Calculated properties

crystal; space group; system; method; remark; result
ordered FeS0.5Se0.5; -; freestanding sheet, -1.5% uniaxial strain along the shortest lattice vector; PBE0; doubtful: the k-mesh, or the interpolation on it, may be too coarse; work function Φ 4.64 eV
BaAl2ZrO6; P4/mmm, #123; constrained to the BaAl2TiO6 lattice; SCAN; -; me* 0.65 m_0